Calculated properties

r2SCAN-D4//ωB97X-D3(BJ) run on the gas-phase dissociative electron attachment e⁻ + ZnEt(tBu) → Zn(tBu)⁻ + C2H5 (remark: not checked against measurements) finished: thermodynamic threshold energy at 0 K = 1.63 eV
B2GP-PLYP-D3(BJ)//ωB97X-D3(BJ) run on the gas-phase dissociative electron attachment e⁻ + InMe3(C2H4) → InMe2(C2H4) + CH3⁻ (remark: not checked against measurements) finished: thermodynamic threshold energy at 0 K = 2.70 eV
ωB97M-V//ωB97X-D3(BJ) run on ion-pair production in the gas phase (e + GeCl2Br2 → GeClBr2⁺ + Cl⁻ + e) (remark: not checked against measurements) finished: thermodynamic threshold energy at 0 K = 8.33 eV
B2GP-PLYP-D3(BJ)//ωB97X-D3(BJ) run on the gas-phase dissociative ionization e⁻ + Ir(dmae) → Ir⁺ + dmae + 2 e⁻, dmae: 2-dimethylaminoethoxo (remark: not checked against measurements; a ground state's spin is unsure) finished: thermodynamic threshold energy at 0 K = 12.46 eV
ωB97M-V//ωB97X-D3(BJ) run on gas-phase ion-pair formation e⁻ + Pt(PMe3) → Pt⁻ + PMe3⁺ + e⁻ (remark: not checked against measurements; includes a large, rough spin-orbit shift) finished: thermodynamic threshold energy at 0 K = 8.93 eV
PBE0-D3(BJ)//ωB97X-D3(BJ) run on NCO⁻ + Si(NCO)2 fragmentation channel in DEA to gaseous Si(NCO)3 (remark: not checked against measurements) finished: thermodynamic threshold energy at 0 K = -0.01 eV
CCSD(T)//ωB97X-D3(BJ) run on gas-phase DI channel e⁻ + MoCl2Br3 → 2e⁻ + MoClBr3⁺ + Cl (remark: not checked against measurements; some of this molecule's thresholds have a large triples correction) finished: thermodynamic threshold energy at 0 K = 10.32 eV
CCSD(T)//ωB97X-D3(BJ) run on dissociative electron capture by gaseous IrO2H2 to give Ir(O)H2⁻ and atomic oxygen (remark: not checked against measurements; some of this molecule's thresholds have a large triples correction) finished: thermodynamic threshold energy at 0 K = 2.60 eV
r2SCAN-D4//ωB97X-D3(BJ) run on gas-phase DI channel e⁻ + FeF(CO) → 2e⁻ + Fe(CO)⁺ + F (remark: not checked against measurements) finished: thermodynamic threshold energy at 0 K = 12.81 eV
B2GP-PLYP-D3(BJ)//ωB97X-D3(BJ) run on gas-phase dissociative electron attachment e⁻ + SnH3(NHMe) → SnH3 + NHMe⁻ (remark: not checked against measurements) finished: thermodynamic threshold energy at 0 K = 2.46 eV
B2GP-PLYP-D3(BJ)//ωB97X-D3(BJ) run on dissociative electron capture by gaseous SiH2ClBr to give SiHClBr⁻ and atomic hydrogen (remark: not checked against measurements) finished: thermodynamic threshold energy at 0 K = 1.38 eV
r2SCAN-D4//ωB97X-D3(BJ) run on gas-phase dissociative electron attachment e⁻ + SiH2(py) → SiH(py)⁻ + H, py: pyridine (remark: not checked against measurements) finished: thermodynamic threshold energy at 0 K = 2.04 eV
CCSD(T)//ωB97X-D3(BJ) run on gas-phase dissociative ionization e⁻ + AlPhCl2 → AlCl2⁺ + Ph + 2 e⁻ (remark: not checked against measurements) finished: thermodynamic threshold energy at 0 K = 11.91 eV
ωB97M-V//ωB97X-D3(BJ) run on dissociative electron capture by gaseous Se(CF3)Cl to give Se(CF3)⁻ and atomic chlorine (remark: not checked against measurements) finished: thermodynamic threshold energy at 0 K = -0.32 eV
B2GP-PLYP-D3(BJ)//ωB97X-D3(BJ) run on the gas-phase dissociative electron attachment e⁻ + SiBr(NMe2)3 → SiBr(NMe2)2⁻ + NMe2 (remark: not checked against measurements) finished: thermodynamic threshold energy at 0 K = 2.45 eV
r2SCAN-D4//ωB97X-D3(BJ) run on gas-phase dissociative electron attachment e⁻ + Co(allyl)(CO)3 → Co(CO)3 + allyl⁻ (remark: not checked against measurements; the double hybrid and the other functionals disagree) finished: thermodynamic threshold energy at 0 K = 2.06 eV
ωB97M-V//ωB97X-D3(BJ) run on gas-phase dissociative ionization e⁻ + BMe(NMe2)2 → B(NMe2)2⁺ + CH3 + 2 e⁻ (remark: not checked against measurements) finished: thermodynamic threshold energy at 0 K = 9.18 eV
B2GP-PLYP-D3(BJ)//ωB97X-D3(BJ) run on the gas-phase dissociative ionization e⁻ + W(PF3)2 → W(PF3) + PF3⁺ + 2 e⁻ (remark: not checked against measurements; a ground state's spin is unsure) finished: thermodynamic threshold energy at 0 K = 13.29 eV
r2SCAN-D4//ωB97X-D3(BJ) run on reaction WF3(NH2)(g) + e⁻ → WF3⁻(g) + NH2(g) (remark: not checked against measurements) finished: thermodynamic threshold energy at 0 K = 2.59 eV
CCSD(T)//ωB97X-D3(BJ) run on SiOCl⁺ + OH + 2e⁻ channel in electron ionization of gas-phase SiOCl(OH) (remark: not checked against measurements) finished: thermodynamic threshold energy at 0 K = 14.53 eV
CCSD(T)//ωB97X-D3(BJ) run on gas-phase ion-pair formation e⁻ + Zr(NEt2) → Zr⁻ + NEt2⁺ (rearranged) + e⁻ (remark: not checked against measurements; a ground state's spin is unsure; an atom's spin-orbit lowering may be too small) finished: thermodynamic threshold energy at 0 K = 8.41 eV
ωB97M-V//ωB97X-D3(BJ) run on the gas-phase dissociative electron attachment e⁻ + PbOCl → PbCl⁻ + O (remark: not checked against measurements) finished: thermodynamic threshold energy at 0 K = 1.43 eV
PBE0-D3(BJ)//ωB97X-D3(BJ) run on the gas-phase dissociative ionization e⁻ + LaOCl → LaO + Cl⁺ + 2 e⁻ (remark: not checked against measurements) finished: thermodynamic threshold energy at 0 K = 17.85 eV
B2GP-PLYP-D3(BJ)//ωB97X-D3(BJ) run on gas-phase dissociative electron attachment e⁻ + RhCp(NMe3) → Rh(NMe3) + Cp⁻ (remark: not checked against measurements) finished: thermodynamic threshold energy at 0 K = 1.65 eV
ωB97M-V//ωB97X-D3(BJ) run on dissociative electron ionisation of isolated Rh(SiH3) (products: Rh⁺, SiH3, 2 e⁻) (remark: not checked against measurements; an atom's spin-orbit lowering may be too small) finished: thermodynamic threshold energy at 0 K = 10.02 eV
B2GP-PLYP-D3(BJ)//ωB97X-D3(BJ) run on gas-phase dissociative electron attachment e⁻ + NiCpH → NiH + Cp⁻ (remark: not checked against measurements; spin-contaminated) finished: thermodynamic threshold energy at 0 K = 1.29 eV
PBE0-D3(BJ)//ωB97X-D3(BJ) run on gas-phase dissociative ionization e⁻ + Zn(OEt) → Zn + OEt⁺ (rearranged) + 2 e⁻ (remark: not checked against measurements) finished: thermodynamic threshold energy at 0 K = 7.48 eV
PBE0-D3(BJ)//ωB97X-D3(BJ) run on ion-pair production in the gas phase (e + TaO(NH2)3 → Ta(NH2)3⁺ + O⁻ + e) (remark: not checked against measurements) finished: thermodynamic threshold energy at 0 K = 12.40 eV
CCSD(T)//ωB97X-D3(BJ) run on gas-phase ion-pair formation e⁻ + AlH3(NCMe) → AlH3⁻ + MeCN⁺ + e⁻, NCMe: acetonitrile (remark: not checked against measurements) finished: thermodynamic threshold energy at 0 K = 12.63 eV
r2SCAN-D4//ωB97X-D3(BJ) run on gas-phase dissociative ionization e⁻ + Ir(thd)(CO)2 → Ir(thd)(CO) + CO⁺ + 2 e⁻, thd: 2,2,6,6-tetramethyl-3,5-heptanedionato (remark: not checked against measurements) finished: thermodynamic threshold energy at 0 K = 17.05 eV
PBE0-D3(BJ)//ωB97X-D3(BJ) run on gas-phase dissociative ionization e⁻ + Ru(C2Me2)(CO)4 → Ru(C2Me2)(CO)3 + CO⁺ + 2 e⁻, C2Me2: 2-butyne (remark: not checked against measurements) finished: thermodynamic threshold energy at 0 K = 14.90 eV
ωB97M-V//ωB97X-D3(BJ) run on the gas-phase dissociative electron attachment e⁻ + ZnMe(OAc) → Zn(OAc)⁻ (rearranged) + CH3 (remark: not checked against measurements) finished: thermodynamic threshold energy at 0 K = 1.37 eV